DFT results

Ca₂Fe₂P₂N in C2/m
functional: r2SCAN meta-GGA
dNN(Fe–N): 1.84 angstrom
dNN(Fe–P): 2.30 angstrom
dNN(Ca–N): 2.55 angstrom

Tl₃DyY₂Se₆ in C2/m
functional: r2SCAN+rVV10
dNN(Dy–Se): 2.86 angstrom
dNN(Y–Se): 2.87 angstrom
dNN(Tl–Se): 3.29 angstrom

C₁₀H₁₂N₄O₂SZn in P1̄
functional: r2SCAN+rVV10
dNN(N–H): 1.02 angstrom
dNN(C–H): 1.08 angstrom
dNN(C–O): 1.26 angstrom
dNN(C–N): 1.30 angstrom
first-neighbor distance r(N–N): 1.34 angstrom
dNN(C–S): 1.73 angstrom

TiCu₆Al₆ in Immm
functional: r2SCAN meta-GGA
first-neighbor distance r(Cu–Cu): 2.45 angstrom
dNN(Cu–Al): 2.50 angstrom
dNN(Ti–Al): 2.85 angstrom

NiRuPt2 in Pmmm
functional: r2SCAN meta-GGA
first-neighbor distance r(Pt–Pt): 2.65 angstrom
dNN(Ni–Ru): 2.68 angstrom

Fr3RbTe2 in P-4m2
functional: r2SCAN+rVV10
dNN(Fr–Te): 3.81 angstrom
dNN(Rb–Te): 3.81 angstrom

ScAu₆Zn₅ in Cmmm
functional: r2SCAN meta-GGA
dNN(Au–Zn): 2.67 angstrom
dNN(Sc–Au): 2.81 angstrom

Nb4H3S8 in P-6m2
functional: r2SCAN+rVV10
dNN(Nb–H): 1.92 angstrom
dNN(Nb–S): 2.48 angstrom